triclinic GaPOSe₂S (P1) by PBEsol -> direction-averaged optical dielectric constant 5.826, polarization-averaged long-wavelength refractive index 2.414
orthorhombic Sr₃PbS₄ (Pmmm) by GAM -> direction-averaged optical dielectric constant 5.537, polarization-averaged long-wavelength refractive index 2.353
monoclinic Ag₂Hf₂NbPO₁₀ (C2) by r2SCAN -> direction-averaged optical dielectric constant 3.810, polarization-averaged long-wavelength refractive index 1.952
monoclinic Al₇GaC₂O₈ (Cm) by r2SCAN+D4 -> direction-averaged optical dielectric constant 3.213, polarization-averaged long-wavelength refractive index 1.792
BeHgZnS3 (Imm2), -0.75% biaxial strain in the (100) plane by PBEsol (remark: doubtful) -> direction-averaged optical dielectric constant 7.044, polarization-averaged long-wavelength refractive index 2.654
Na2BaSrAs2 (P-4m2) by N12 (remark: doubtful) -> direction-averaged optical dielectric constant 7.205, polarization-averaged long-wavelength refractive index 2.684
monoclinic Ag₂Al₂SSe₃ (C2) by r2SCAN+D3(BJ)-ATM -> direction-averaged optical dielectric constant 5.898, polarization-averaged long-wavelength refractive index 2.429
cubic CaMgSi (F4̄3m) by PBEsol (remark: doubtful) -> direction-averaged optical dielectric constant 13.13, polarization-averaged long-wavelength refractive index 3.623
trigonal KLiZnTe₂ (P3m1) by LDA+U (remark: doubtful) -> direction-averaged optical dielectric constant 6.351, polarization-averaged long-wavelength refractive index 2.520
triclinic In₂AlGaSe₄ (P1) by PBEsol (remark: doubtful) -> direction-averaged optical dielectric constant 11.99, polarization-averaged long-wavelength refractive index 3.462
monoclinic Rb₂ZrCl₂Br₄ (C2/m) by r2SCAN -> direction-averaged optical dielectric constant 3.153, polarization-averaged long-wavelength refractive index 1.776
tetragonal BaZrN₂ (I4̄2d) by r2SCAN -> direction-averaged optical dielectric constant 6.223, polarization-averaged long-wavelength refractive index 2.495, Δn (ne − no) -0.126
zircon-type ScVO₄ by AM05 -> direction-averaged optical dielectric constant 5.072, polarization-averaged long-wavelength refractive index 2.252, Δn (ne − no) 0.207
trigonal ZnCd₃S₃Se (P3m1), at a pressure of 1 GPa by r2SCAN (remark: doubtful) -> direction-averaged optical dielectric constant 5.693, polarization-averaged long-wavelength refractive index 2.386
tetragonal AgInAt₄ (I4̄), (001) biaxial strain, ε = +1.6% by r2SCAN+D4 -> direction-averaged optical dielectric constant 4.873, polarization-averaged long-wavelength refractive index 2.207
orthorhombic Li₂MgCl₄ (Cmmm) by BLYP -> direction-averaged optical dielectric constant 2.810, polarization-averaged long-wavelength refractive index 1.676